Simulation summary

With harmonic transition-state theory on optB88-vdW//rev-vdW-DF2, we obtain for the Br-transfer step from adsorbed Al(CH₃)₃Br to the W(110) surface, Al(CH₃)₃Br* → Al(CH₃)₃* + Br* (remark: the same calculation in rev-vdW-DF2 missed its lab check on barriers; a bond is so stretched that an adsorbate may be little more than its pieces; no saddle, as the path falls straight to the products; further bonds break past the saddle) a log10 of the forward rate coefficient in s⁻¹ at 200 °C of 11.2, a log10 of the forward rate coefficient in s⁻¹ at 300 °C of 11.5 and a log10 of the forward rate coefficient in s⁻¹ at 400 °C of 11.6. With PW6B95-D3(BJ)//ωB97X-D3(BJ), we obtain for the ligand redistribution MoO₂F₂(g) + Si₂H₆(g) → MoH(O)₂F(g) + SiH₃SiH₂F(g) (remark: not checked against measurements) a ΔH‡(298 K) relative to separated reactants on the singlet surface of 63.5 kJ mol⁻¹.